First-principles data

compound	space group	system	theory	remark	result
orthorhombic MoReS2Te2(110) slab	Imm2	d_slab = 15.1 Å	DFT-PBEsol	-	vacuum work function 4.74 eV
hexagonal WSSe	P-6m2	Sb at the W position (next to 6 Se), 1/12 substitution	PBE+D3(BJ)	-	ΔE_sub 4.69 eV
tetragonal ZrVAl6	P4/mmm	-	DFT-PBEsol	-	a-axis length 4.026 Å; lattice constant c 7.830 Å
Pt4Ge3Si3	P-6m2	neutral Ge vacancy (7-fold site), 30-atom cell, from the pure elements	PW91	doubtful: it includes the strain energy of another functional's geometry	E_f 0.48 eV
layered hexagonal AlN	P63/mmc	Er substituting for Al, 1 in 16	PET-OMat-S+D3(BJ) (machine-learned potential)	-	ΔE_sub 1.21 eV
Co	-	(111) thin film, thickness: approx. 8 Å	PBE+rVV10L	-	magnetization M 1.68 μ_B/atom
MgCd2O3	Cm	-	DFT-PBEsol	-	E_f -1.56 eV atom⁻¹
CsCl-type CoTi(110) slab	-	d_slab = 16.9 Å	DFT (r2SCAN)	doubtful	D(E) averaged from about 0.2 eV below to about 0.2 eV above EF 0.578 states/eV per atom; degree of spin polarisation around EF 43.74 %; maximum site-projected spin moment 1.405 Bohr magnetons